Crystal, Symmetry, Case, Functional, Result
GeSeBr₂, #52, -, r²SCAN+rVV10, volume 31.4 Å³/atom
NaHg₂MnCl₈, #2, -, r²SCAN+U+rVV10, hole mass (at 2° from [011]) 0.74 m_e; hole mass (at 13° from [110]) 2.5 m_e; hole mass (at 7° from [1−11]) 17 m_e
RuZnSb6, C2/m, 99Ru Mössbauer spectrum, r²SCAN+rVV10, isomer shift against Ru metal (Ru) -0.47 mm/s; quadrupole coupling (Ru) 0.18 mm/s; field gradient Vzz (Ru) 2.28 ×10²¹ V/m²; field gradient's asymmetry (Ru) 0.39
K₂InBiO, #11, -, r²SCAN+rVV10 shifted to the HSE06 gap, computed onset above band gap 0.02 eV; onset of direct absorption at 10 per μm 1.85 eV; direct absorption at 589 nm 20 per μm; efficiency of an ideal solar cell 0.5 μm thick by direct absorption 24.2 %